DFT results

La2MnRh3Sb4 in P-4m2
functional: DFT-r2SCAN
relative change in magnetic moment per unit volumetric strain, (dM/M)/(dV/V): 0.39
bulk modulus under hydrostatic loading: 106 GPa

Ni2YSr3O8 in Amm2
functional: r2SCAN+U
relative change in magnetic moment per unit volumetric strain, (dM/M)/(dV/V): 2.40
bulk modulus under hydrostatic loading: 138 GPa

Au2Ba13 in P-1
functional: DFT-r2SCAN
relative change in magnetic moment per unit volumetric strain, (dM/M)/(dV/V): 0.06
bulk modulus under hydrostatic loading: 8.9 GPa

GaRuV4 in P4/mmm
functional: DFT-r2SCAN
relative change in magnetic moment per unit volumetric strain, (dM/M)/(dV/V): 2.43
bulk modulus under hydrostatic loading: 184 GPa

ZnSrBa in I4mm
functional: DFT-r2SCAN
relative change in magnetic moment per unit volumetric strain, (dM/M)/(dV/V): 2.37

ZrMn2Ga4 in I4/mmm
functional: DFT-r2SCAN
relative change in magnetic moment per unit volumetric strain, (dM/M)/(dV/V): 1.05
bulk modulus under hydrostatic loading: 96.3 GPa

Sc5Ge4 in C2/m
functional: DFT-r2SCAN
relative change in magnetic moment per unit volumetric strain, (dM/M)/(dV/V): 0.75
bulk modulus under hydrostatic loading: 89.8 GPa

Zn3CuNi5 in P-62m
functional: DFT-r2SCAN
relative change in magnetic moment per unit volumetric strain, (dM/M)/(dV/V): 3.73
bulk modulus under hydrostatic loading: 173 GPa

Pt2PdNi9 in P4/mmm
functional: DFT-r2SCAN
relative change in magnetic moment per unit volumetric strain, (dM/M)/(dV/V): 0.69
bulk modulus under hydrostatic loading: 217 GPa

InZn3Mg4Ba2 in P-4m2
functional: DFT-r2SCAN
relative change in magnetic moment per unit volumetric strain, (dM/M)/(dV/V): -0.39
bulk modulus under hydrostatic loading: 33.4 GPa

IrTiZrHf in Imm2
functional: DFT-r2SCAN
relative change in magnetic moment per unit volumetric strain, (dM/M)/(dV/V): 3.95
bulk modulus under hydrostatic loading: 142 GPa

Fe2NiGe2 in Pmma
functional: DFT-r2SCAN
relative change in magnetic moment per unit volumetric strain, (dM/M)/(dV/V): 1.12
bulk modulus under hydrostatic loading: 139 GPa

Fe5Al8 in I-43m
functional: DFT-r2SCAN
relative change in magnetic moment per unit volumetric strain, (dM/M)/(dV/V): 1.14
bulk modulus under hydrostatic loading: 132 GPa

Pd6VMg in P4/mmm
functional: DFT-r2SCAN
relative change in magnetic moment per unit volumetric strain, (dM/M)/(dV/V): 3.33
bulk modulus under hydrostatic loading: 160 GPa

CaLa2Mg5 in I4/mmm
functional: DFT-r2SCAN
relative change in magnetic moment per unit volumetric strain, (dM/M)/(dV/V): 3.08
bulk modulus under hydrostatic loading: 31.7 GPa

CeFe2Al10 in Cmcm
functional: DFT-r2SCAN
relative change in magnetic moment per unit volumetric strain, (dM/M)/(dV/V): 6.52
bulk modulus under hydrostatic loading: 96.1 GPa

Ni3Ag3TeO8 in C2/m
functional: r2SCAN+U
relative change in magnetic moment per unit volumetric strain, (dM/M)/(dV/V): 0.03
bulk modulus under hydrostatic loading: 111 GPa

CaMn2SbO4 in C2/c
functional: r2SCAN+U
relative change in magnetic moment per unit volumetric strain, (dM/M)/(dV/V): 0.09
bulk modulus under hydrostatic loading: 109 GPa

ZnNi2FeN in P4/mmm
functional: DFT-r2SCAN
relative change in magnetic moment per unit volumetric strain, (dM/M)/(dV/V): 0.96
bulk modulus under hydrostatic loading: 195 GPa

MgCoIn4 in I4/mcm
functional: DFT-r2SCAN
relative change in magnetic moment per unit volumetric strain, (dM/M)/(dV/V): 2.93
bulk modulus under hydrostatic loading: 55.9 GPa

Ga2AgBa8 in C2/m
functional: DFT-r2SCAN
relative change in magnetic moment per unit volumetric strain, (dM/M)/(dV/V): 1.30
bulk modulus under hydrostatic loading: 13.5 GPa

EuCuOSe in P4/nmm
functional: DFT-r2SCAN
relative change in magnetic moment per unit volumetric strain, (dM/M)/(dV/V): 0.02
bulk modulus under hydrostatic loading: 57.0 GPa

TiNiSi-type NiMnSi
functional: DFT-r2SCAN
relative change in magnetic moment per unit volumetric strain, (dM/M)/(dV/V): 0.70
bulk modulus under hydrostatic loading: 156 GPa

PtPd5Ti6 in Immm
functional: DFT-r2SCAN
relative change in magnetic moment per unit volumetric strain, (dM/M)/(dV/V): 0.91
bulk modulus under hydrostatic loading: 171 GPa